Simulation summary

1. Zn₅Cd₅S₈Te₂ [P1], Sb replacing Cd (Sb_Cd) (site 5 of 5), on 1 of 10 sublattice sites: HSE06 substitution energy 2.9 eV
2. MgAgF₄ (magnesium silver fluoride) [P2₁/c], (001)-oriented surface, 10.8 Å thick film: TASK density of states within about 0.2 eV of the Fermi level 0.678 states/eV per atom